Task: estimate the r²SCAN+rVV10 result for the removal of one surface atom as SiCl(g) on OH-terminated Si(111) face (OH:Si = 1:1 in the top layer) after 5.2 OH per nm² are replaced by Cl (simulation cell with a 1.15 nm² cross-section parallel to the surface) (remark: not checked against measurements; an upper bound).
Answer: removal energy at the easiest site found, with any ligands taken from the surface 6.25 eV

Q: What does r²SCAN+rVV10 give for an S atom (in a molecule with no bond to the surface; bonded to 2 C; accepting an H bond from O) of intact adsorbed Et2S on (101)-oriented α-cristobalite SiO2 with a single-silanol surface concentration of 4.9 × 10¹⁴ cm⁻² (0.61 nm⁻² coverage)?
A: The d(S–C) is 1.82 Å, the H···A hydrogen-bond length (accepted from O) is 2.11 Å and the vertical offset Δz from the highest non-H atom of the pre-adsorption surface is 2.1 Å.

Q: What does r2SCAN meta-GGA give for the Ge_Al–Hf_Al pair in AlN (energetically preferred configuration in each charge state) (remark: not checked against measurements)?
A: The trace of the relaxation volume tensor for q = -1, EF at the VBM is 15.6 Å³, the relaxation volume in charge state -1 with the Fermi level at the conduction band minimum is 8.8 Å³, the ∂E^f/∂ε_biax, (001) plane, tensile ε > 0, q = -1, EF = VBM is -384 meV/%, the dE_f/dε for uniaxial stress ∥ [100] (ε > 0 in tension, q = -1, EF = E_VBM, min. over orientations) is -138 meV/% and the max ∂E_form/∂ε for [100] uniaxial stress, tension positive, maximum taken over orientations, charge state q = -1, εF = VBM is -137 meV/%.

Q: What does r2SCAN meta-GGA give for N diffusion along the coincidence interface of Cu(111) with O-terminated α-quartz SiO2(0001) (matched at 4:1 surface cells, rotated by 0°, SiO2 strained by 2.8% and 2.8%) (remark: this method missed its lab check; an idealized interface; some host atoms leave their sites in the lowest form)?
A: The segregation energy from the Cu lattice interior, most stable bulk site as reference (negative = stable segregation) is -0.62 eV.

Q: What does r2SCAN meta-GGA give for a Ti atom (bonded to 5 N at 2.05 to 2.16 Å; 2.1 Å from the defect's centre; in the electrode's outer plane) at an O vacancy (2.0 Å into the monoclinic ZrO2(010) from the electrode's outer plane) in a stack of m-ZrO2(010) with TiN(001) top and bottom electrodes (remark: one small model of the interface; the stack has a lower, rebuilt form; the stack's own moments are left out)?
A: The titanium net charge from Bader partitioning of the ground-state density is 1.52 e.

Task: estimate the r2SCAN meta-GGA result for Au_i in amorphous Ta39Al14N47 (initial guess: largest voids, structure relaxed, mean across sites) (remark: not checked against measurements; a learned potential made the glass).
Answer: heat of solution relative to bulk Au 1.95 eV

Q: What does LAK with a full core hole on r²SCAN geometries give for an O atom (neighbours Ga at 1.84 Å (which has 5 O), Ga at 1.85 Å (4 O), Ga at 1.94 Å (5 O), Ga at 2.30 Å (5 O)) in amorphous gallium zinc oxide with an atomic Ga:Zn ratio of 5:1 (undefected host, quenched structure no. 2, broadening width 1 eV, energies corrected to reproduce the experimental peak in ZnO) (remark: not checked against measurements; a learned potential made the glass)?
A: The X-ray absorption cross-section σ at O K-edge peak 1 of 3 is 1.09 Mb, the σ_abs at O K-edge peak 2 of 3 is 0.96 Mb and the maximum cross-section of the 3rd of 3 peaks in the O K-edge absorption spectrum is 0.44 Mb.

Task: estimate the r²SCAN+rVV10 result for the reaction S(g) → S(surface) on S-covered ZrN(100) at a coverage of 1.2 S atoms/nm², starting from the clean surface (simulation cell with a 0.84 nm² cross-section parallel to the surface) (remark: not checked against measurements).
Answer: cumulative average reaction energy up to this coverage, starting from zero -5.09 eV

Task: estimate the r2SCAN meta-GGA result for a C_i center in TiN (Fm-3m, no. 225) (most stable, C replaces an N atom and kicks it out, 1 N around C, host N displaced off lattice sites).
Answer: lowest of the three local vibrational mode energies of C (host atoms fixed) 64 meV, ħω_2 of C in the frozen host (ω1 ≤ ω2 ≤ ω3) 64 meV and highest C vibrational frequency ħω in the rigid-lattice approximation 117 meV

Task: estimate the HSE06 hybrid DFT result for a Fe_Hf center in ordered Hf0.5Zr0.5O2 (Pc, no. 7) (μ_tot(q = +2) = 4 μB, μ_tot(q = +1) = 5 μB, q = +1 in a metastable atomic configuration) (remark: the same atoms are lower as another defect).
Answer: configuration coordinate displacement ΔQ for the +2/+1 transition 2.86 amu^½ Å and peak atomic displacement for the +2/+1 charge-state pair 0.25 Å

Q: What does DFT (PBEsol) give for Er-doped rutile TiO2 with 1 Er replacing Ti and 1 interstitial H per 16 formula units (stress-free P1 cell, most stable atomic arrangement found, axes from the ideal rutile unit cell (a ≤ b)) (remark: the same calculation in PBEsol on the r2SCAN+rVV10 structure missed its lab check; the rutile cell can't hold a distortion that may lower it)?
A: The electronic contribution to the permittivity along a is 6.78, the ion-clamped dielectric constant along b is 6.81 and the ε∞ (E ∥ c) is 8.00.

Q: What does r2SCAN meta-GGA give for vacancy-assisted La migration in Al3Ni2 (P-3m1, no. 164) (substituting for Ni, as a complex with a vacant Ni site) (remark: this method missed its lab check; an upper bound)?
A: The Ea for diffusion at constant cv is 2.00 eV.

Q: What does HSE06 hybrid DFT give for the P_N–F_i pair in GaN (μ_tot(q = +1) = 0 μB, μ_tot(q = 0) = 1 μB) (remark: one charge is never the lowest (negative U); one vibration describes it poorly; from an extrapolated curve; such barriers missed their lab check, and real ones can be far lower)?
A: The Marcus barrier for electron capture in charge state +1 is 0.03 eV and the non-radiative hole-capture barrier by Marcus theory, starting from charge state 0 is 0.00 eV.

Q: What does r²SCAN+rVV10 give for the reaction AsH2C(CH3)3(g) + CH3* → AsHC(CH3)3* + CH4(g) (exchange with a surface group; the molecule's H atom bonds to the surface group's C atom, and the rest of the molecule stays on the surface) at a surface In atom on otherwise clean InAs(110) (a neighbouring As bears H, 1.57 nm² cell) (remark: not checked against measurements)?
A: The activation energy from the adsorbed state is 1.05 eV, the ΔE‡ measured from the infinitely separated reactants is 0.04 eV and the barrier for the back reaction of the adsorbed products is 1.42 eV.

Q: What does r2SCAN meta-GGA give for the Ba_Hf–S_O pair in monoclinic HfO2 (q = 0, 3-fold coordinated O site, host O–Hf bond lengths 2.04–2.14 Å)?
A: The Bader atomic charge at a single O site (distance to defect centre: 3.1 Å) is -1.32 e, the mean QTAIM charge q(O) of 2 atoms 3.2 Å from the centre of the defect is -1.33 e, the Bader atomic charge at a single Hf site (distance to defect centre: 3.2 Å) is 2.62 e, the Bader atomic charge at a single O site (distance to defect centre: 3.4 Å) is -1.34 e, the Bader atomic charge at a single O site (distance to defect centre: 3.5 Å) is -1.34 e and the Bader atomic charge at a single O site (distance to defect centre: 3.7 Å) is -1.33 e.

Q: What does r²SCAN+rVV10 give for the reaction 1/2 N2(g) → N(surface) on Nb(110) surface carrying 19.6 adsorbed nitrogen atoms per nm², with no termination before adsorption (simulation cell with a 0.92 nm² cross-section parallel to the surface) (remark: this method missed its lab check)?
A: The cumulative average reaction energy up to this coverage, starting from zero is -2.69 eV and the average reaction energy from 13.0 per nm² to this coverage is -2.32 eV.

Q: What does HISS give for Mo on Ga's site in zinc-blende GaP (F-43m) (net spin 2 μB at charge +1 and 1 μB at charge 0) (remark: this method missed its lab check)?
A: The (+1/0) level relative to the valence band maximum is 1.09 eV and the donor ionization energy (+1/0) is 1.45 eV.

Q: What does r²SCAN ΔSCF on r²SCAN+rVV10 geometries give for a surface Al atom (bonded to 4 O; 2.4 Å below the adsorbate-free surface's top heavy atom) beside intact adsorbed BCl3 on bare amorphous Al2O3 (coverage 0.90 per nm²) (remark: its lab check passed, but had no case like this; one small patch, and a learned potential made the glass; at best metastable, as a reacted form is lower; a bond of the surface opens)?
A: The ΔEB(Al 2p3/2) relative to the substrate line is 0.21 eV, the initial-state term of ΔEB(Al 2p3/2) relative to the substrate line is 0.13 eV and the Al 2p3/2 XPS shift due to final-state effects, measured from the substrate's own peak is 0.08 eV.

Task: estimate the ωB97M-V/SMD//B3LYP-D4 result for the aqueous cleavage of the Si-O bond of Si(C(CH3)3)(OH)2-OSiH3 (a cluster model of a low-k film or a silane's monolayer) by water (+3 explicit H2O, pure H2O, associative) (remark: this method missed its lab check; in ωB97M-V/SMD it lies below a neighboring minimum, so is no barrier from that side).
Answer: Gibbs free energy of the first transition state (Si-O bond formation and 2 H transfers) relative to the separated reactants at 25 °C 115.2 kJ/mol and Gibbs free energy ΔG at 25 °C of the second transition state, in which the Si–O bond breaks and H is transferred, referenced to infinitely separated reactants 112.5 kJ/mol

Q: What does rev-vdW-DF2 give for the reaction Ru(PhEt)(chd)* + O* → Ru(cyclo[C(CH2CH2)CHCHCHCHCH])(chd)* + OH* on Ru(10-15) (PhEt: ethylbenzene, chd: 1,3-cyclohexadiene)?
A: The zero-point energy correction to the forward activation energy is -0.16 eV.

Q: What does r²SCAN on r²SCAN+rVV10 geometries give for a surface Ti atom (bonded to 2 H and 9 Ti, and to C of the adsorbate; level with the adsorbate-free surface's top heavy atom) beside reacted SiMe2(NMe2)2 (split into C4H10NSi (on Ti), 2 × H (on Ti) and C2H6N (on Ti)) on bare Ti(0001) slab (0.84 nm⁻² coverage) (remark: other products may be lower)?
A: The atoms-in-molecules (AIM) charge on Ti in the ground state is 0.61 e and the Q_Bader of Ti (final state, incl. core-hole charge) is -0.19 e.

Q: What does G0W0@ωB97X-D3(BJ)//ωB97X-D3(BJ) give for gaseous TeMe(NEt2) (name: (diethylamido)(methyl)tellurium) (remark: not checked against measurements)?
A: The binding energy of occupied level 8, counted from the highest, with levels of like energy grouped is 14.3 eV, the binding energy of occupied level 9, counted from the highest, with levels of like energy grouped is 14.4 eV, the binding energy of occupied level 10, counted from the highest, with levels of like energy grouped is 15.2 eV, the binding energy of occupied level 11, counted from the highest, with levels of like energy grouped is 15.8 eV, the binding energy of occupied level 12, counted from the highest, with levels of like energy grouped is 16.0 eV and the binding energy of occupied level 13, counted from the highest, with levels of like energy grouped is 17.8 eV.

Q: What does DD-PBE0 on HSE06 geometries give for a Co_B center in c-BN (charge 0, spin 1, about Cs symmetry, nucleus: B with 4 N at 1.55 to 1.58 Å, 2.58 Å from the atom with the most spin, mean of 2 alike)?
A: The isotropic component of the boron-11 hyperfine interaction is 0.62 MHz, the ¹¹B anisotropic hyperfine constant b (A∥ = a + 2b) is 1.28 MHz, the boron-11 quadrupole coupling constant (QCC) is -0.21 MHz and the net spin within the atom's Voronoi cell is 0.002 electrons.

Q: What does r²SCAN+rVV10 give for the reaction SnH4(g) + H* → SnH3* + H2(g) (exchange with a surface group; the two bonds swap partners) at a surface Sn atom next to Ge on hydrogen-passivated germanium (001) surface with 2×1 periodicity (cell cross-section 2.56 nm² parallel to the surface)?
A: The zero-point correction to Ea from the adsorbed state is 0.01 eV, the ZPE correction to the transition state energy, referenced to the separated reactants is 0.04 eV, the zero-point vibrational energy (ZPVE) correction to the adsorption energy of the reactant before it reacts is 0.03 eV and the change in the reaction energy on including ZPE, for separated reactants going to separated products is -0.05 eV.